{"compound": "Hf3Si", "space_group": "I4/mmm", "system": "(100) surface, 8.2 Å film", "method": "WC", "workfunction [eV]": 3.9}
{"compound": "CuPN2", "space_group": "I-42d", "system": "Cr substituting for P, 1 in 8", "method": "r²SCAN+rVV10", "calculated largest energy gap near the Fermi level [eV]": 0.709, "calculated E_LUMO − E_HOMO [eV]": 0.161}
{"compound": "Ba2ZnO3", "space_group": "C2/c", "system": "Ge substituting for O (site 1 of 4), 1 in 12", "method": "PBEsol", "substitution energy E_sub [eV]": 5.8}
{"compound": "(001)-oriented Ca2 N3 Nb1 surface", "space_group": "C2/c", "system": "slab thickness = 5.3 Å", "method": "PBEsol", "surface energy σ [J m-2]": 1.3}
{"compound": "Al1 Ga2 N3 Zr6", "space_group": "C2/m", "method": "r²SCAN+D3(BJ)", "mean density of states in a window of roughly ±0.4 eV centred on E_F [states/eV per atom]": 0.350, "enthalpy of mixing ΔH_mix from the R-3m end members Zr2GaN and Zr2AlN [meV/atom]": 4.875}
{"compound": "Al1 Cr1 S4 Zn1", "space_group": "Imma", "system": "Pb replacing Al, substituted fraction x = 1/4", "method": "MS-PBEl", "remark": "doubtful: the moment doesn't fit the electron count, so bands are partly filled on this k-mesh", "calculated E_LUMO − E_HOMO [eV]": 0.000}
{"compound": "As3 Ir4 La2 Mn1", "space_group": "P-4m2", "system": "P replacing As (4-fold site), substituted fraction x = 1/9", "method": "PBEsol+DMFT", "remark": "not the ground state", "long-time d-shell moment in the paramagnet (maximum over sites) [μ_B]": 3.347, "max. d-shell μ_inst [μ_B]": 3.548}
{"compound": "SnZrBr6", "space_group": "C2/m", "system": "sheet, 2 layers", "method": "MACE-MPA-0+D3(BJ) (machine-learned potential)", "cleavage energy [J m-2]": 0.2}
{"compound": "In5 P1 S3 Sb2", "space_group": "Pmm2", "method": "PET-OMat-S (machine-learned potential)", "shear modulus (VRH average) [GPa]": 13.09, "E_Hill [GPa]": 33.86, "highest Γ-point phonon frequency of the simulation cell [cm⁻¹]": 348.1, "enthalpy of mixing ΔH_mix from the Pmm2 end members In5Sb3S3 and In5P3S3 [meV/atom]": 14.12, "VRH Poisson's ratio": 0.293, "polycrystalline P-wave velocity [km s⁻¹]": 3.200}
{"compound": "(100)-oriented Nb1 Ru2 Ta2 W1 surface", "space_group": "Cmmm", "system": "slab thickness = 4.4 Å", "method": "PBEsol", "mean density of states in a window of roughly ±0.2 eV centred on E_F [states/eV per atom]": 0.904}
{"compound": "BaPd2Al5", "space_group": "Immm", "system": "(010) surface, 11.0 Å film", "method": "r²SCAN", "surface energy σ [J m-2]": 1.2}
{"compound": "Al2 Ga1 N6 Sc3", "space_group": "Pm", "system": "neutral vacancy on the Sc sublattice (site 1 of 3), periodic cell with 24 atoms", "method": "HSE06", "remark": "doubtful: the moment doesn't fit the electron count, so bands are partly filled on this k-mesh", "calculated largest energy gap near the Fermi level [eV]": 1.627, "calculated E_LUMO − E_HOMO [eV]": 0.000, "total magnetic moment per cell [μ_B]": 2.75, "highest spin magnetic moment among all atomic sites [μ_B]": 0.501}
{"compound": "Al1 Co1 Nb1", "space_group": "I4mm", "system": "W replacing Nb, substituted fraction x = 1/9", "method": "HSE06", "mean density of states in a window of roughly ±0.4 eV centred on E_F [states/eV per atom]": 0.321, "degree of spin polarisation around E_F [%]": -2.96, "total magnetic moment per cell [μ_B]": 15.22, "highest spin magnetic moment among all atomic sites [μ_B]": 1.790}
{"compound": "In2 Sb1 Ti5", "space_group": "I4/mmm", "method": "PET-OMAD-S (machine-learned potential)", "remark": "without LO-TO splitting", "maximum zone-center phonon frequency (no LO-TO splitting) [cm⁻¹]": 250}
{"compound": "(010)-oriented Ca2 O4 Zr1 surface", "space_group": "Pbam", "system": "slab thickness = 14.7 Å", "method": "HSE06", "average distance from each atom to its closest neighbor [angstrom]": 2.143, "geometric slab thickness excluding atomic radii [angstrom]": 13.43, "closest atom–atom distance [angstrom]": 2.035}
{"compound": "Co2NiCu", "space_group": "P3m1", "system": "(11-20) surface, 3.7 Å film", "method": "r²SCAN", "surface energy σ [J m-2]": 2.3}